DFT results

VF2 (space group P42/mnm), +0.5% biaxial strain in the (001) plane
functional: DFT (PBEsol)
largest spin moment on one atom: 2.688 μB
energy relative to the unstrained cell: 0.097 meV/atom
mean in-plane stress, positive in tension: 0.723 GPa

MnNiCl4 (space group Cmmm, #65), +0.75% shear strain between [001] and [010]
functional: PBEsol+U
largest spin moment on one atom: 4.580 μB

MnTe (space group Fm-3m), +1.5% biaxial strain in the (111) plane, other dimensions held
functional: HSE06 hybrid DFT
remark: not the ground state
largest spin moment on one atom: 4.564 μB
measured: unstrained MnTe (NiAs type, P63/mmc): ordered moment 5 μB (for Mn)

Ca2TiMnO6 (space group Fm-3m, #225)
functional: DFT (PBE)
remark: not the ground state
largest spin moment on one atom: 2.640 μB

Mn2OSe (space group P-4m2), -2% biaxial strain in the (001) plane
functional: DFT (PBEsol)
largest spin moment on one atom: 3.192 μB
energy relative to the unstrained cell: 4.196 meV/atom
mean in-plane stress, positive in tension: -2.213 GPa

Gd2PdGa8Al4 (space group P4/nbm, #125)
functional: PBE+U
largest spin moment on one atom: 6.930 μB

CdMnZnS3 (space group Imm2, #44), +1.5% biaxial strain in the (001) plane, other dimensions held
functional: PBE+U
largest spin moment on one atom: 4.495 μB

VAlO3 (space group R32, #155)
functional: HSE06 hybrid DFT
largest spin moment on one atom: 1.880 μB

Y2Mn2O7 (space group Fd-3m, #227)
functional: r2SCAN meta-GGA
largest spin moment on one atom: 2.890 μB

KMoAl2F6 (space group Fm-3m)
functional: HSE06@PBE
largest spin moment on one atom: 2.433 μB

NiFeF5 (space group C2/c)
functional: PBE+U
largest spin moment on one atom: 4.430 μB

chromium nitride (space group I4/mmm, #139), at 10 GPa
functional: r2SCAN meta-GGA
largest spin moment on one atom: 2.501 μB
measured: CrN (phase not stated) at ambient pressure: ordered moment 2.36 μB (for Cr, 4.2 K, low-temperature distorted phase, neutron diffraction)

LiBaMn2F11 (space group I4/mcm, #140)
functional: r2SCAN meta-GGA
largest spin moment on one atom: 2.790 μB

BaFe2ZrO6 (space group R3, #146)
functional: DFT (PBEsol)
largest spin moment on one atom: 3.648 μB

ScBiMn2O6 (space group R3, #146)
functional: DFT (PBEsol)
largest spin moment on one atom: 3.919 μB

Hf3Co3Ge2Si (space group P21/m, #11)
functional: DFT (PBE)
largest spin moment on one atom: 0.100 μB

Rb2CrMnF10 (space group Pmc21, #26)
functional: r2SCAN meta-GGA
largest spin moment on one atom: 2.790 μB

Fe3CoZr2O8 (space group C2/c, #15)
functional: PBE+U
largest spin moment on one atom: 3.720 μB

TiPTe3 (space group R-3, #148)
functional: HSE06 hybrid DFT
largest spin moment on one atom: 1.061 μB

CoNiMo2O8 (space group C2/m)
functional: PBE+U
largest spin moment on one atom: 2.720 μB

Pb2FeNbO6 (space group Pmm2, #25)
functional: WC
largest spin moment on one atom: 3.826 μB
measured: PbFe0.5Nb0.5O3 (alloy, rhombohedral perovskite, R3): ordered moment 0.8 μB (polycrystal, for Fe, 77 K, neutron diffraction)

BaCo4Cu5Ge4 (space group I4/mcm, #140)
functional: DFT (PBE)
largest spin moment on one atom: 1.470 μB

NaV6O15F (space group Amm2)
functional: PBE+U
largest spin moment on one atom: 0.000 μB

HfNiSi (space group Pnma, #62)
functional: DFT (PBE)
largest spin moment on one atom: 0.000 μB